Within rVV10, Hf1 Pt2 Se5 Te1 [Cm, no. 8] is found to have an atomic volume of 25.0 Å³ per atom.
TiVSi [P4/nmm] was studied in DFT-HSE06, where its formation enthalpy equals -0.79 eV per atom.
Within HSE12, Cd1 Cl6 Na2 Pb1 [R3, no. 146] (uniaxial strain ∥ [1-100]: +1%) is found to have a calculated Eg of 4.91 eV.
Fe3 Pd2 Pt1 [Cmmm, no. 65] was studied in DFT-HSE06 (remark: doubtful: it relaxed to a cell whose proportions differ from the given one's by over 8%), where its D(E) averaged from about 0.2 eV below to about 0.2 eV above EF equals 0.319 states/eV per atom, its spin polarization near EF equals -42.88 % and its max. atomic spin moment ms equals 3.600 μ_B.
Within PET-MAD-S 1.6 (machine-learned potential), Ag3 Li1 [Pm-3m, no. 221] (at the lattice parameters of PtAg3) (remark: without LO-TO splitting) is found to have a top zone-centre optical mode of 293 cm-1.
Ag1 Ca1 Si2 Zn1 [I-4m2, no. 119] was studied in DFT-HSE06, where its calculated Eg equals 0.00 eV.
barium metaantimonate (BaSb2O6) [C2/m, no. 12] was studied in MACE-MPA-0+D3(BJ) (machine-learned potential), where its elastic Debye temperature θD equals 359.8 K.
Within DFT (LDA), I1 La3 O4 [P4/mmm, no. 123] (at the lattice parameters of La3O4At) is found to have a calculated lowest direct band-gap energy E_dir of 2.745 eV.
Rb2AuCuSe2 [C2/m] (-1% uniaxial strain along [001]) was studied in SevenNet-0 (machine-learned potential), where its atomic volume equals 34.8 Å³ per atom.
ordered AuAlSe0.5S1.5 [P1, no. 1] was studied in DFT-HSE06, where its calculated Eg equals 1.49 eV.
Co1 In2 [I4/mcm, no. 140] was studied in DFT-PBEsol, where its ρ(300 K) equals 11.1 μΩ·cm.
Within DFT-HSE06, Co2 Hf1 Zn1 Zr1 [Imm2, no. 44] is found to have a formation enthalpy of -0.08 eV per atom.